compound & space group & case & method & remark & heat of formation [eV per atom] & measured \\
\hline
monoclinic In4P2AsSb & C2 & - & LAK & doubtful: it includes the strain energy of another functional's geometry & -0.38 & - \\
Fe2Pt3Ni3 & P4mm & - & PBE & doubtful: it includes the strain energy of another functional's geometry & -0.14 & - \\
trigonal CrFeSeTe & P3m1 & - & MACE-MPA-0 (machine-learned potential) & - & -0.05 & - \\
orthorhombic GeZrO3 & Pnma & - & PBE & doubtful: it includes the strain energy of another functional's geometry & -2.34 & - \\
orthorhombic Ga3AlB2N6 & Amm2 & - & r²SCAN+rVV10 & doubtful: it includes the strain energy of another functional's geometry & -0.57 & - \\
rocksalt CsBr & Fm-3m & - & PBEsol & - & -1.91 & CsBr (Pm-3m): formation enthalpy -395 kJ/mol (298 K) \\
InFeO3 & R3c & spins ferromagnetic & r2SCAN & doubtful: it includes the strain energy of another functional's geometry & -1.46 & - \\
rhombohedral BaI2 & R-3m & - & optB88-vdW & - & -2.32 & BaI2 (Pnma): formation enthalpy -605 kJ/mol (298 K) \\
hexagonal SnSiO4 & P-6m2 & - & PBEsol & - & -2.05 & - \\
Ta5C6 & P63/mcm & - & PBE & doubtful: it includes the strain energy of another functional's geometry & -0.21 & - \\
Sr2ZrHfO6 & Amm2 & - & PBEsol & - & -3.42 & - \\
hexagonal Y5Si3Ge & P63/mcm & - & PBE & - & -0.69 & - \\